Simulation summary

V3C2F in P-4m2
functional: PET-OMat-S (machine-learned potential)
c44: 70.74 GPa

Zn4C3 in R-3m, rhombohedral
functional: PET-OMAD-S (machine-learned potential)
c44: 10.83 GPa
VRH Poisson's ratio: 0.419
isotropic aggregate VP: 5.206 km s⁻¹
polycrystalline transverse sound velocity: 1.944 km s⁻¹
Debye temperature derived from elastic moduli: 287.1 K

TiNbCSi in R3m
functional: PET-OMat-S (machine-learned potential)
c44: 27.59 GPa
VRH Poisson's ratio: 0.368
isotropic aggregate VP: 6.457 km s⁻¹
polycrystalline transverse sound velocity: 2.949 km s⁻¹
Debye temperature derived from elastic moduli: 413.3 K

Ba2MnFeO6 in P4/mmm, tetragonal
functional: PET-OMat-S (machine-learned potential)
c44: 88.15 GPa

MgNi2Ga in Fm-3m, cubic
functional: PBEsol
c44: 93.95 GPa
VRH Poisson's ratio: 0.354

Mg2Cd3S4Se in R3m
functional: SevenNet-0 (machine-learned potential)
c44: 10.10 GPa

ordered Cd0.6Hg0.4S0.8Se0.2 in R3m, rhombohedral
functional: Stillinger-Weber (force field)
c44: 28.42 GPa
VRH Poisson's ratio: 0.281
isotropic aggregate VP: 4.110 km s⁻¹
polycrystalline transverse sound velocity: 2.268 km s⁻¹
Debye temperature derived from elastic moduli: 255.7 K

ordered InAs0.5Sb0.5 in P-4m2, tetragonal
functional: MACE-MPA-0 (machine-learned potential)
c44: 26.96 GPa
VRH Poisson's ratio: 0.322
hardness (Vickers, empirical estimate): 2.775 GPa
isotropic aggregate VP: 3.607 km s⁻¹
polycrystalline transverse sound velocity: 1.850 km s⁻¹
Debye temperature derived from elastic moduli: 192.4 K

Ba8Sb4OH2 in I4/mmm
functional: MACE-MPA-0 (machine-learned potential)
c44: 11.56 GPa
VRH Poisson's ratio: 0.250
isotropic aggregate VP: 3.184 km s⁻¹
polycrystalline transverse sound velocity: 1.839 km s⁻¹
Debye temperature derived from elastic moduli: 185.7 K

SnSi2 in I-4m2
functional: MACE-MPA-0 (machine-learned potential)
c44: 35.15 GPa
VRH Poisson's ratio: 0.317
hardness (Vickers, empirical estimate): 4.470 GPa
isotropic aggregate VP: 5.348 km s⁻¹
polycrystalline transverse sound velocity: 2.767 km s⁻¹
Debye temperature derived from elastic moduli: 315.2 K

ordered Hg0.5Zn0.5S0.5Te0.5 in P3m1, trigonal
functional: Stillinger-Weber (force field)
c44: 20.53 GPa

ordered Sn0.25Si0.75 in P3m1, trigonal
functional: GFN1-xTB (tight binding)
c44: 23.53 GPa
VRH Poisson's ratio: 0.317
hardness (Vickers, empirical estimate): 4.659 GPa
isotropic aggregate VP: 5.739 km s⁻¹
polycrystalline transverse sound velocity: 2.972 km s⁻¹
Debye temperature derived from elastic moduli: 342.8 K

Ba4CdO5 in I4/mmm, tetragonal
functional: SevenNet-0 (machine-learned potential)
c44: 26.88 GPa

Li2NbAsO6 in R3, rhombohedral
functional: MACE-MPA-0 (machine-learned potential)
c44: 13.46 GPa
VRH Poisson's ratio: 0.319
isotropic aggregate VP: 5.206 km s⁻¹
polycrystalline transverse sound velocity: 2.683 km s⁻¹
Debye temperature derived from elastic moduli: 404.1 K

PtPd2NiSi2 in P-4m2
functional: PET-OMat-S (machine-learned potential)
c44: 46.23 GPa

Li16Sb2N8O in R-3, rhombohedral
functional: SevenNet-l3i5 (machine-learned potential)
c44: 70.56 GPa
VRH Poisson's ratio: 0.211
isotropic aggregate VP: 7.393 km s⁻¹
polycrystalline transverse sound velocity: 4.472 km s⁻¹
Debye temperature derived from elastic moduli: 683.6 K

Cs2Na2PBr in P4mm, tetragonal
functional: PET-MAD-S 1.6 (machine-learned potential)
c44: 6.60 GPa
VRH Poisson's ratio: 0.251
isotropic aggregate VP: 2.845 km s⁻¹
polycrystalline transverse sound velocity: 1.641 km s⁻¹
Debye temperature derived from elastic moduli: 165.6 K

Hg3SSeTe in P3m1
functional: SevenNet-0 (machine-learned potential)
c44: 7.42 GPa
VRH Poisson's ratio: 0.398
isotropic aggregate VP: 2.613 km s⁻¹
polycrystalline transverse sound velocity: 1.074 km s⁻¹
Debye temperature derived from elastic moduli: 114.5 K

fcc Ag
functional: LDA
c44: 58.24 GPa
VRH Poisson's ratio: 0.374
isotropic aggregate VP: 4.122 km s⁻¹
polycrystalline transverse sound velocity: 1.847 km s⁻¹
Debye temperature derived from elastic moduli: 246.0 K
measured: C44 45.3 GPa (single crystal, 298 K), Poisson's ratio 0.366 (300 K), longitudinal speed of sound 3600 m/s, or 3.6 km/s (typical value), transverse speed of sound 1690 m/s (fcc), Debye temperature 220 K (approximate value)

SnSiGe2 in P-4m2
functional: r2SCAN
remark: doubtful: differences from other cells or methods may come from unequal k-meshes, smearings or other settings
c44: 56.66 GPa

Zn2SeTe in P3m1
functional: Stillinger-Weber (force field)
c44: 25.24 GPa
VRH Poisson's ratio: 0.319
isotropic aggregate VP: 4.610 km s⁻¹
polycrystalline transverse sound velocity: 2.376 km s⁻¹
Debye temperature derived from elastic moduli: 268.8 K

Li5TiNAs2 in P4/mmm, tetragonal
functional: MACE-MPA-0 (machine-learned potential)
c44: 47.21 GPa
VRH Poisson's ratio: 0.196
isotropic aggregate VP: 5.454 km s⁻¹
polycrystalline transverse sound velocity: 3.355 km s⁻¹
Debye temperature derived from elastic moduli: 457.9 K

CoAg2 in P-3m1
functional: SevenNet-0 (machine-learned potential)
remark: not the ground state
c44: 17.36 GPa
VRH Poisson's ratio: 0.378
isotropic aggregate VP: 3.799 km s⁻¹
polycrystalline transverse sound velocity: 1.685 km s⁻¹
Debye temperature derived from elastic moduli: 227.0 K

WNiCuAl in P4mm, tetragonal
functional: EAM (force field)
remark: doubtful: it relaxed to a cell whose proportions differ from the given one's by over 8%
c44: 75.39 GPa
VRH Poisson's ratio: 0.337
isotropic aggregate VP: 4.437 km s⁻¹
polycrystalline transverse sound velocity: 2.198 km s⁻¹
Debye temperature derived from elastic moduli: 305.1 K